{"formula": "Y₂NiIn", "sg": "P4/mmm, No. 123", "xc": "r2SCAN", "volume [Å³ per atom]": 23}